Calculated properties

We ran HSE06 on r2SCAN geometries on an O atom (bonded to 3 In and 1 Zn; 3.33 Å from the defect) at an O vacancy (charge 0; the missing O was bonded to 2 In and 1 Ga; nearest metals Ga at 1.6 Å, In at 1.8 Å, In at 2.5 Å, In at 3.3 Å and In at 3.5 Å) in a-In–Ga–Zn–O with cation ratio In:Ga:Zn = 4:1:1 (remark: such values missed their lab check; a learned potential made the glass; the sign means little, as η is near 1) and found that its ¹⁷O quadrupolar coupling constant C_Q is -2.45 MHz. We ran harmonic transition-state theory on RPBE//rev-vdW-DF2 on the reaction Ru(acac)3* → Ru(acac)2* + acac* on Al-terminated RuAl(100) precovered with 1.9 CH3CH(CH2)CH3 per nm² (1.61 nm² cell, acac: acetylacetonate) (remark: a lower path may have been missed; any barrier to entering the layer is left out; no saddle, and the path may rise further; may be too fast, as any rise to the separated fragments isn't counted) and found that its decadic logarithm of the reactive sticking coefficient at 300 °C in the absence of blocking by the layer is -14.0. When Nb at the Σ5 (210)[001] symmetric tilt grain boundary in fcc Rh (one solute atom per 0.81 nm²) is calculated with DFT-r2SCAN (remark: only its sign was checked against measurements; the host has moments that may be an artifact), the ΔW_sep per solute atom (Rice-Wang), solute at the most stable site of either fracture surface, negative for embrittlement is -0.19 eV and the segregation-induced change in ideal work of fracture per unit area, solute at its most stable site on either fracture surface is -0.04 J/m2. We ran PBE0-D3(BJ)//ωB97X-D3(BJ) on the protonolysis reaction Ta(CH3)3Cl2(g) + HI(g) → Ta(CH3)3ClI(g) + HCl(g) (remark: the same calculation in ωB97M-V missed its lab check on transition metals' reaction enthalpies) and found that its H(products) − H(reactants) at 298 K is 20.2 kJ/mol. When an F atom (bonded to Si; accepting an H bond from N) of intact adsorbed SiF4 on aminated (001) surface of monoclinic HfO2 with 3.8 bridging NH2 and 3.8 bridging OH groups per nm² (coverage 0.95 per nm²) is calculated with r2SCAN on r2SCAN+rVV10 geometries (remark: the surface is metastable, as it has a lower form), the ground-state Bader charge of F is -0.84 e, the Bader atomic charge q(F) in the core-hole final state, hole charge counted is -0.01 e and the number of electrons gained by the adsorbate on core-hole formation from Bader analysis, which overestimates the charge transfer is 0.13. When EtSH adsorbed on graphite(0001) (coverage 0.77 per nm², intact) is calculated with r2SCAN+rVV10, the shortest adsorbate-surface H(ads)···C(surf) contact (non-bonded) is 2.79 Å. When a Si atom (bonded to 1 H at 1.45 Å and 3 O at 1.61 to 1.71 Å; bonded to the added H; 1.2 Å into the amorphous SiO2 from the SiO2/Hf0.5Zr0.5O2 interface nearest the channel's lower face) at interstitial H (charge -1; 2.2 Å into the amorphous SiO2 from the SiO2/Hf0.5Zr0.5O2 interface nearest the channel's lower face) in a stack of Hf0.5Zr0.5O2 on Si(001) with an interfacial SiO2 layer is calculated with PBEsol ΔSCF on HSE06 geometries (remark: atoms' shifts narrowly missed their lab check; one small model of the interface; the frozen core made Si's shifts 12% too large in test molecules; includes this model's interface dipole), the Si 2p BE shift (zero at the mean line inside defect-free Si) is 2.52 eV, the initial-state part of ΔEB(Si 2p) w.r.t. the mean EB of interior sites in the Si with the defect absent is 0.65 eV and the screening contribution to the Si 2p binding-energy shift with respect to the average inside the silicon without the defect is 1.87 eV. When the third intermediate in the aqueous cleavage of the Si-N bond of Si(CH3)(NH2)2-NHSiH3 (a cluster model of SiCN) by F⁻ with NH4⁺ (3 further explicit waters, etchant at 1 mol/L, its parts already together, associative path; at this point: adduct) is calculated with ωB97M-V/SMD//B3LYP-D4, the WBI of the Si–N bond to the leaving group is 0.31, the q_IAO(central Si) is 1.72 e, the partial charge on the leaving nitrogen from intrinsic atomic orbital analysis is -0.96 e and the Si-F Wiberg bond order (new bond) is 0.49. We ran DFT-r2SCAN on an ordered alloy with Si on 1 of 16 Ge sites in Ge (space group Fd-3m) (neutral Ge15Si cell of symmetry F-43m, in shear on (111) along [11-2], other stresses relaxed) and found that its d(Ge–Ge) (most elongated Ge–Ge bond, shear strain γ = 17.5%) is 2.512 Å, its d(Ge–Ge) (most elongated Ge–Ge bond, shear strain γ = 21%) is 2.519 Å, its d(Ge–Ge) (most elongated Ge–Ge bond, shear strain γ = 24.5%) is 2.528 Å, its d(Ge–Ge) (most elongated Ge–Ge bond, shear strain γ = 28%) is 2.539 Å, its d(Ge–Ge) (most elongated Ge–Ge bond, shear strain γ = 31.5%) is 2.553 Å and its d(Ge–Ge) (most elongated Ge–Ge bond, shear strain γ = 35%) is 2.564 Å. We ran r2SCAN+rVV10 on monolayer AlSe isostructural with GaSe, on a monolayer of polar Ga2Se3 isostructural with α-In2Se3 (1×1 on 1×1 cells, the polar layer strained to fit, the polar layer's dipole towards GaSe-type AlSe, which lies on its fourfold side) (remark: not checked against measurements) and found that its valence band edge position EV relative to E_vac above the slab (at 0.28 of the path from Γ to M) is -4.963 eV, its proportion of the valence-band-edge state localised in layer 1 from the bottom is 100 %, its proportion of the valence-band-edge state localised in layer 2 from the bottom is 0.00 %, its CBM energy at the M point referenced to the top-surface vacuum level is -3.852 eV, its layer 1 character of the conduction-band minimum (bottom layer = 1) is 24 % and its layer 2 character of the conduction-band minimum (bottom layer = 1) is 76 %. When an In atom occupying a Sn lattice site next to an In atom occupying a Sn lattice site in rutile tin(IV) oxide (in its lowest form at each charge) is calculated with DFT-HSE06 (remark: the pair may not be bound; not checked against measurements), the variation in defect formation energy with Fermi level at the top of the valence band, charge state -2, isotropic volume change of -1.5% is 202 meV, the variation in defect formation energy with Fermi level at the top of the valence band, charge state -2, isotropic volume change of +1.5% is -199 meV, the E_form(ε_biax = -2%) − E_form(ε_biax = 0), (001) plane, q = -2, EF = EV is 323 meV, the E_form(ε_biax = +2%) − E_form(ε_biax = 0), (001) plane, q = -2, EF = EV is -288 meV, the formation enthalpy change of the defect in charge state -2 with uniaxial loading along [100] to -1% strain, preferred orientation, Fermi energy at the valence-band edge is 36 meV and the formation enthalpy change of the defect in charge state -2 with uniaxial loading along [100] to +1% strain, preferred orientation, Fermi energy at the valence-band edge is -30 meV. When a Pb atom occupying a Zr lattice site in zirconium(IV) silicate (space group I41/amd) is calculated with DFT-HSE06 (remark: this charge state isn't settled), the shortest Pb–O separation, defect charge +2 is 2.08 Å and the off-center displacement of Pb (charge state +2) is 0.27 Å. We ran DFT-r2SCAN on a Zn atom (bonded to 4 O; 3.90 Å from the defect) at interstitial H (charge -1; as a hydroxyl; nearest metals In at 2.5 Å, Zn at 2.6 Å, In at 2.7 Å, In at 2.7 Å and Zn at 2.8 Å) in amorphous In-Ga-Zn oxide (In:Ga:Zn = 1:2:1) (remark: such values missed their lab check; a learned potential made the glass; it may ionize in a larger cell; metals trap two of the electrons, and in HSE06 such forms are almost never as stable as charge +1; includes a lasting rearrangement of the glass) and found that its nuclear quadrupole coupling constant C_Q of ⁶⁷Zn is 20.9 MHz and its ηQ is 0.83. When CH3CH2OH adsorbed on Ru(0001) precovered with 1.9 chd per nm² (1.59 nm² cell, chd: 1,3-cyclohexadiene) is calculated with rev-vdW-DF2 (remark: this method missed its lab check on clean surfaces), the binding energy to the surface (negative if bound) is -0.68 eV. We ran r2SCAN+rVV10 on rescaled r2SCAN geometries on O_i migration in platinum dialuminide (space group Fm-3m) (remark: not checked against measurements; the lowest interstitial has a host atom off its site, which may take a high barrier to reach; in the undisturbed crystal it would dissolve less, bind to vacancies more strongly and perhaps move faster; reaching this path from the most stable site may cost more) and found that its migration barrier for 3D diffusion without ZPE correction is 0.91 eV and its energy barrier to diffusion in 3D with zero-point vibrational energy from r2SCAN is 0.90 eV. We ran DFT-HSE06 on a P-on-In antisite next to a P-on-In antisite in ZB indium monophosphide (charge +1, spin 1/2, about C1 symmetry, nucleus: In with 4 P at 2.54 to 2.61 Å, 6.35 Å from the atom with the most spin) (remark: this charge is never the stable one) and found that its net spin within the atom's Voronoi cell is 0.016 electrons, its local s-channel spin population (PAW-sphere projection) is 0.004 electrons, its p-projected spin magnetization within the atom's PAW sphere is 0.007 electrons and its d-orbital spin population in the atom's PAW sphere is 0.003 electrons. We ran RPBE//rev-vdW-DF2 on Ni/Ni2Al3(10-11) adlayer system with atomic Ni on the Al termination (1.21 nm² cell) (remark: not checked against measurements) and found that its E_f per adsorbate at 0.8 nm⁻² (average, referenced to bulk Ni) is -0.20 eV, its E_f per adsorbate at 4.1 nm⁻² (average, referenced to bulk Ni) is -0.33 eV, its E_f per adsorbate at 6.6 nm⁻² (average, referenced to bulk Ni) is -0.29 eV, its E_f per adsorbate at 8.3 nm⁻² (average, referenced to bulk Ni) is -0.28 eV, its E_f per adsorbate at 10.8 nm⁻² (average, referenced to bulk Ni) is -0.28 eV and its E_f per adsorbate at 12.4 nm⁻² (average, referenced to bulk Ni) is -0.27 eV. When interstitial P in Mo3Si (space group Pm-3n) (another low site, P next to 1 Si and 5 Mo, 1.42 Å from the nearest ideal Si site) is calculated with DFT-r2SCAN, the P vibrational energy ħω (lowest of three modes, frozen host lattice) is 35 meV, the ħω_2 of P in the frozen host (ω1 ≤ ω2 ≤ ω3) is 51 meV and the highest vibrational mode energy ħω of P (host atoms fixed) is 68 meV. When a Sc atom occupying a Zr lattice site next to an Y atom occupying a Zr lattice site in baddeleyite (zirconium(IV) oxide) (charge -1, spin 1/2, about C1 symmetry, nucleus: Zr with 7 O at 2.06 to 2.19 Å, 2.18 Å from the atom with the most spin) is calculated with PBEsol on HSE06 geometries (remark: this charge is never the stable one), the e²qQ/h (⁹¹Zr) is -21.7 MHz and the net spin within the atom's Voronoi cell is -0.013 electrons. When the etch step (*O)2SiF2 + H2O(g) → (*O)SiF2(OH) + *OH (H2O breaking the Si-O back bond; once the site has reacted with 1 HF) on α-quartz SiO2(10-10) with 7.6 vicinal silanols per nm² (1.31 nm² cell) is calculated with HSE06-D3(BJ)//r2SCAN+rVV10 with a ωB97M-V cluster correction (remark: r2SCAN+rVV10 missed its lab check on barriers; a higher saddle may lie on the way), the reaction barrier measured from the adsorbed initial state is 1.38 eV, the transition-state energy minus the sum of the isolated reactant energies is 0.71 eV and the reverse activation barrier is 1.10 eV. When Ga_i migration in zinc-blende ZnS (space group F-43m) (path: the lowest for long-range travel, charge +3) is calculated with DFT-r2SCAN (remark: a rival form or path lies close; not checked against measurements), the ΔP_min, lowest principal value of the transition-state elastic dipole tensor less the orientational average of the ground-state one (P > 0 for expansion) is -3.2 eV, the intermediate principal value of the saddle-point elastic dipole tensor relative to the orientation-averaged ground state (positive = expansive) is 3.0 eV and the largest eigenvalue of ΔPij = Pij(saddle) − ⟨Pij(ground state)⟩ averaged over orientations (positive for lattice expansion) is 4.4 eV. When the band of the symmetric C-H stretch of CH3 bonded to Si (one mode per cell) at the reacting site after the step SiH3CH3(g) → SiH2CH3* + H* (at two bonded surface atoms (bare Ge and bare Ge)) on Si(110) with adsorbed H covering the rest of the surface (1.3 nm² cell) is calculated with rev-vdW-DF2 (remark: the product may have lower forms), the ω_harm is 2936 1/cm. When gaseous GeBr3I (name: tribromoiodogermane) is calculated with G0W0@ωB97X-D3(BJ)//ωB97X-D3(BJ), the ionization energy of occupied level 1, counted from the highest, degenerate levels grouped is 10.3 eV, the ionization energy of occupied level 2, counted from the highest, degenerate levels grouped is 11.0 eV, the ionization energy of occupied level 3, counted from the highest, degenerate levels grouped is 11.2 eV, the ionization energy of occupied level 4, counted from the highest, degenerate levels grouped is 11.7 eV, the ionization energy of occupied level 5, counted from the highest, degenerate levels grouped is 13.2 eV and the ionization energy of occupied level 6, counted from the highest, degenerate levels grouped is 13.5 eV. When a Zn atom (bonded to 4 O; to 5 O without the defect; 3.90 Å from the defect) at interstitial H (charge -1; as a hydroxyl; nearest metals Zn at 2.3 Å, Zn at 2.4 Å, Zn at 2.5 Å, Ga at 2.5 Å and Zn at 2.7 Å) in amorphous Ga-Zn-O with Ga:Zn = 1:5 is calculated with DFT-r2SCAN (remark: such values missed their lab check; a learned potential made the glass; metals trap two of the electrons, and in HSE06 such forms are almost never as stable as charge +1; includes a lasting rearrangement of the glass), the nuclear quadrupole coupling constant C_Q of ⁶⁷Zn is -17.4 MHz and the ηQ is 0.49. When a Cd atom occupying a Ga lattice site next to a Zn atom occupying a Ga lattice site in wurtzite gallium mononitride (space group P63mc) (charge -1, spin 1/2, about C1 symmetry, nucleus: Zn with 4 N at 2.00 to 2.02 Å, part of the defect, 2.01 Å from the atom with the most spin) is calculated with DD-PBE0 on HSE06 geometries, the ⁶⁷Zn electric quadrupole coupling e²qQ/h is 17.0 MHz and the net spin within the atom's Voronoi cell is 0.028 electrons. We ran DFT-r2SCAN on K_i migration in α-calcium difluoride (path: the lowest for long-range travel, charge +1) (remark: it may have changed its form; not checked against measurements) and found that its lowest migration barrier over all orientations under +2% biaxial strain in the (001) plane is 2.057 eV. We ran PBEsol ΔSCF on HSE06 geometries on a Hf atom (bonded to 5 O at 1.98 to 2.11 Å; 3.2 Å from the defect's centre; 1.0 Å into the amorphous HfO2 from the interface) at an O vacancy with added 2 H (charge +2; 1.4 Å into the amorphous InGaZn4O7 from the interface) in a stack of amorphous HfO2 on an amorphous InGaZn4O7 substrate (remark: atoms' shifts narrowly missed their lab check; one small model of the interface; includes a wider rearrangement of the stack; atoms move off their sites; the frozen core made Hf's shifts 21% too large in test molecules) and found that its ΔBE(Hf 4f) vs. the interior mean of defect-free amorphous HfO2 is 0.05 eV, its hafnium 4f chemical shift excluding final-state screening, referred to the average photoemission line inside the amorphous HfO2 film without the defect is 0.01 eV and its final-state contribution to the Hf 4f core-level shift relative to the mean line inside defect-free amorphous HfO2 is 0.04 eV. We ran r2SCAN with half a core hole on an O atom (of a hydroxyl; neighbours Ga at 1.90 Å (which has 4 O), Zn at 1.97 Å (4 O); H at 1.032 Å; 1.03 Å from the defect) at interstitial H (charge +1; as a hydroxyl; nearest metals Ga at 2.3 Å, Zn at 2.3 Å, Ga at 2.7 Å, Ga at 3.0 Å and Ga at 3.6 Å) in amorphous Ga-Zn-O with Ga:Zn = 5:1 (1 eV broadening, energy scale calibrated to ZnO's measured peak) (remark: not checked against measurements; a learned potential made the glass) and found that its cross section at the 1st of 4 maxima in the O K-edge NEXAFS spectrum is 1.01 Mb, its O K-edge absorption cross section at the 2nd of 4 peaks is 0.97 Mb, its absolute height of the 3rd of 4 oxygen K-edge absorption peaks is 1.31 Mb and its O K-edge NEXAFS peak height (absolute cross section, 4th of 4 peaks) is 0.65 Mb. We ran PBEsol on r2SCAN geometries on an extra Ni atom in amorphous sp²-bonded BN (charge +1, Fermi level at mid-gap, mean over cells' lowest sites) (remark: not checked against measurements; the glass is a bond-switching model; the glass settled further in some cells) and found that its formation energy in the Ni-rich limit (bulk Ni reference) is 1.41 eV and its incorporation energy relative to an isolated Ni atom is -4.05 eV. When a Si atom (in Cl3Si; bonded to 3 Cl, and to Zn of the surface) of the adsorbed product of the step Si2Cl6 → SiCl3* + SiCl3* (SiCl3 = trichlorosilyl) on clean wurtzite ZnO(10-10) (coverage 0.75 per nm²) is calculated with r2SCAN on r2SCAN+rVV10 geometries (remark: the product may have lower forms), the ground-state Bader charge of Si is 1.88 e, the Bader atomic charge q(Si) in the core-hole final state, hole charge counted is 1.43 e and the number of electrons gained by the adsorbate on core-hole formation from Bader analysis, which overestimates the charge transfer is 0.43. When vacancy-mediated migration of Ni in niobium(III) nitride (space group P-6m2) (on N's site, paired with a vacancy of N) is calculated with HSE06 on r2SCAN geometries (remark: not checked against measurements; a hybrid on so coarse a k-mesh is unreliable in a metal; activation energies built on it missed their lab check), the activation energy for migration within the (001) plane is 2.94 eV. We ran PBEsol on HSE06 geometries on a Mg atom occupying a Hf lattice site next to a N atom occupying an O lattice site in ordered Hf0.5Zr0.5O2 (space group Pc) (polar orthorhombic phase, Hf and Zr in alternate (001) planes, charge +2, spin 1/2, on the O site with 2 Hf and 1 Zr at a mean 2.11 Å, about C1 symmetry, nucleus: Hf with 6 O at 2.06 to 2.24 Å and 1 N at 2.31 Å, 2.31 Å from the atom with the most spin) (remark: the isotropic part lacks core polarization) and found that its Hf-177 isotropic HFCC is -6.18 MHz and its ¹⁷⁷Hf anisotropic hyperfine parameter b (A∥ = a + 2b) is 1.00 MHz.